| Formula | Space group | Case | Functional | Result |
|---|---|---|---|---|
| CaCoAuAl9 | P-6m2 | Si substituting for Al (10-fold site), 1-in-18 replacement | PBEsol | substitution energy 0.54 eV |
| L10 NiCu | P4/mmm | (110) surface, 3.4 Å film | r2SCAN | surface energy 2.19 J/m2 |